{"compound": "BaSrMgZnN", "space_group": "No. 47", "method": "GGA-PBEsol", "unit-cell edge length a [Å]": 4.127, "b-axis length [Å]": 5.454, "lattice constant c [Å]": 16.63, "mass per unit volume [g/cm3]": 4.373, "average distance from each atom to its closest neighbor [Å]": 2.606, "average distance d_avg from Zn to the 8 nearest atoms [Å]": 3.438}